Calculated properties

| Crystal | Symmetry | Functional | Energy below which phonons contribute half of the electrical resistivity at 77 K [meV] |
|---|---|---|---|
| Pd5TlAs | P4/mmm | PBEsol+SOC | 11 |